Calculated properties

At the transition-state theory on rev-vdW-DF2//r2SCAN+rVV10 level, the reaction [C5H7O2]* + Ru(PhEt)(Et-chd) → [C5H7O2]Ru(PhEt)* + Et-chd (Ru(PhEt)(Et-chd) = (1-ethyl-1,4-cyclohexadiene)(ethylbenzene)ruthenium) at a full inhibitor layer of acetylacetone (enol) (bound by Hacac → C5H7O2* + ½ H2; 3.4 per nm²), less one molecule per cell, on clean TiN(100) surface (1.78 nm² cell, gas at 10 Pa) (remark: not checked against measurements; a higher saddle may lie on the way; from a constrained structure, not a true saddle; with estimated vibrations) shows a log10 of the reaction probability per collision (250 °C) of -23.8.